formula; symmetry; case; method; remark; result
trigonal Nb2HfSnS8; P3m1, #156; neutral niobium interstitial, supercell of 48 atoms; rev-vdW-DF2; -; DOS within ~0.4 eV of EF 0.361 states/eV per atom
rhombohedral Al3In2N5; R-3m, #166; scandium atom occupying an indium lattice site, substitution level 1/8; PBE; -; "cell parameter a 3.050 angstrom; cell length c 37.91 angstrom; average nearest-neighbor distance at the 6-coordinate dopant site 2.260 angstrom; change in cell volume per atom -0.712 %"
monoclinic CSi4; C2/m, #12; neutral silicon vacancy (site 2 of 4), supercell of 30 atoms; revPBE; -; DOS within ~0.4 eV of EF 0.119 states/eV per atom
cubic GaIn3Sb4; P-43m, #215; -; PBEsol; -; calculated electronic gap between occupied and empty levels 0.000 eV
(11-20) rhombohedral GaInNAs surface; R3m, #160; film 7.2 angstroms in thickness; LDA; -; E_vac − E_VBM 4.79 eV
(101) tetragonal Cr2BaAs2 surface; I4/mmm, #139; film 7.6 angstroms in thickness; LDA; not the ground state; net magnetization 1.10 μB per atom
(10-10) anti-NiAs-type rhodium monoboride surface; -; film 5.8 angstroms in thickness; r2SCAN; doubtful; DOS within ~0.2 eV of EF 0.213 states/eV per atom
FeCo3; Pmmm; (110) surface, 6.0 Å film; MACE-MPA-0 (machine-learned potential); -; γ_surf 2.13 J m⁻²